Simulation summary

Compound	Symmetry	Case	Theory	Remark	Result
the reaction AlH(CH3)2F* + RuF4* → Ru(CH3)F4* + AlH(CH3)F* on Al/Ru-terminated RuAl(110)	-	-	optB88-vdW//rev-vdW-DF2	the same calculation in rev-vdW-DF2 missed its lab check; only an estimate, as no saddle converged	activation barrier from the separately adsorbed reactants 1.02 eV
Ta2AlC	P63/mmc	Bi migration by the vacancy mechanism, on Al's site, paired with a vacancy of Al	RPBE on r2SCAN geometries	the same calculation in r2SCAN missed its lab check; may not be converged with the cell's size; diffusion in real samples may be far faster	activation energy of diffusion with equilibrium vacancies (against bulk Al) 2.86 eV
bare (110)-oriented Mo	-	band of the symmetric C-H stretch of CH3 bonded to Pt (one mode per cell) at the reacting site after the step Pt(MeCp)Me3 → Pt(MeCp)Me2* + Me*, A_cell = 1.1 nm²	rev-vdW-DF2	other bonds also changed, which the equation doesn't show; the product may have lower forms	mean length of the stretching bonds 1.103 Å
Nb 6-atom cluster on α-cristobalite SiO₂(101) with 4.9 F per square nanometre	-	most stable cluster geometry obtained, surface reaction not included	GGA-PBEsol	the same calculation in r2SCAN+rVV10 missed its lab check; rests on an intact structure that is metastable against reacting with the surface	binding energy per atom against isolated adatoms (positive if bound) 4.61 eV; energy to detach one atom as an isolated adatom 5.79 eV; energy per atom relative to the bulk metal 2.68 eV; energy to split into adsorbed clusters of 4 and 2 atoms 5.93 eV; energy to split into adsorbed clusters of 3 and 3 atoms 5.87 eV